Computed values

[r2SCAN meta-GGA] LaSm2Th4N7 (space group R-3m) (remark: 4f moments left out): net magnetic moment μ = 0.00 μB/atom
[r2SCAN meta-GGA] Nb2BS MAX phase: net magnetic moment μ = 0.00 μB/atom
[r2SCAN meta-GGA] La3Co8 (space group Im-3m): net magnetic moment μ = 1.03 μB/atom
[HSE06+D3] Cu6Ge2HI6Br (space group P3m1): net magnetic moment μ = 0.00 μB/atom
[r2SCAN meta-GGA] monoclinic Ca7LaPt2 (space group C2): net magnetic moment μ = 0.00 μB/atom
[r2SCAN+rVV10] monoclinic Ag2In2TeS3 (space group C2): net magnetic moment μ = 0.00 μB/atom
[GGA-PBEsol] hexagonal Ta2AuC (space group P63/mmc): net magnetic moment μ = 0.00 μB/atom
[r2SCAN+rVV10] rhombohedral Na9CoSi6O18 (space group R-3): net magnetic moment μ = 0.00 μB/atom
[rev-vdW-DF2] hexagonal lead carbonate (space group P63mc): net magnetic moment μ = 0.00 μB/atom
[HSE06 hybrid DFT] tetragonal NaZnAs (space group P4/nmm): net magnetic moment μ = 0.00 μB/atom
[r2SCAN+rVV10] tetragonal strontium tungstate (space group I41/amd): net magnetic moment μ = 0.00 μB/atom
[r2SCAN meta-GGA] trigonal PbTh2O2 (space group P-3m1) (remark: the magnetic order is undecided): net magnetic moment μ = 0.17 μB/atom
[r2SCAN meta-GGA] orthorhombic Y3As2Se (space group Immm): net magnetic moment μ = 0.00 μB/atom
[r2SCAN meta-GGA] hexagonal HfAlB4 (space group P6/mmm): net magnetic moment μ = 0.00 μB/atom
[HSE06 hybrid DFT] Be5Ge2N6 (space group C222): net magnetic moment μ = 0.00 μB/atom
[r2SCAN meta-GGA] tetragonal Pr2RuCd4 (space group P4/nmm) (remark: 4f moments left out): net magnetic moment μ = 0.00 μB/atom
[r2SCAN meta-GGA] cubic LiYPt2 (space group Fm-3m): net magnetic moment μ = 0.00 μB/atom
[r2SCAN+rVV10] Bi2SeS2 (space group R3m): net magnetic moment μ = 0.00 μB/atom
[r2SCAN meta-GGA] orthorhombic Fe3Co3Ga2 (space group Pmmm): net magnetic moment μ = 1.51 μB/atom
[r2SCAN+rVV10] KAuS (space group Pnma): net magnetic moment μ = 0.00 μB/atom
[r2SCAN meta-GGA] cubic Mg4RhAu6Ga6 (space group Im-3m): net magnetic moment μ = 0.00 μB/atom
[r2SCAN meta-GGA] SnTa2MoSe3S3 (space group P-1): net magnetic moment μ = 0.00 μB/atom
[r2SCAN+U] monoclinic NaFePtO4 (space group P21/c): net magnetic moment μ = 0.00 μB/atom
[HSE06 hybrid DFT] orthorhombic Sn2TeS (space group Pmn21): net magnetic moment μ = 0.00 μB/atom